| Compound | Symmetry | Functional | Rashba parameter at the conduction band minimum (r2SCAN) [eV Å] | Fraction of the CBM spin texture along a single axis (r2SCAN) [%] | r2SCAN overall share of conduction-band-edge spins along a single axis [%] | ΔE_valley (VBM, r2SCAN) [meV] |
|---|---|---|---|---|---|---|
| HfO3Pb | R3c | r2SCAN with spin-orbit coupling | 0.34 | 71 | 55 | 0.000 |